Simulation summary

Task: estimate the r2SCAN+rVV10 result for C13H15BrO3 (P21).
Answer: electron occupation of the 4p subshell per bromine atom 5.0 and bromine 4p band centre (filled states only, valence band top at zero) -2.91 eV